When ZrNiSb (P6₃mc) is calculated with DFT (r2SCAN), the resistivity ρ at 300 K is 34 micro-ohm cm. We ran DFT (r2SCAN) on TaSiSb (P4/nmm) and found that its resistivity ρ at 300 K is 29 micro-ohm cm. We ran DFT (PBEsol) on WCuAl4 (I4/mmm) and found that its resistivity ρ at 300 K is 10 micro-ohm cm. We ran DFT (r2SCAN) on ZnIr2Sn2 (P-3m1) (on the lattice of MgIr2Sn2) and found that its resistivity ρ at 300 K is 26 micro-ohm cm. When Nb4GaC2P (P-6m2) is calculated with DFT (PBEsol), the resistivity ρ at 300 K is 23 micro-ohm cm. We ran DFT (PBEsol) on RuZn₆ (Fm3̄m) and found that its resistivity ρ at 300 K is 42 micro-ohm cm. When In₂NiCu (P4/mmm) (in the Mg₂NiCu lattice) is calculated with DFT (PBEsol), the resistivity ρ at 300 K is 7 micro-ohm cm. When WRu₃ (I4/mmm) is calculated with DFT (r2SCAN), the resistivity ρ at 300 K is 14 micro-ohm cm.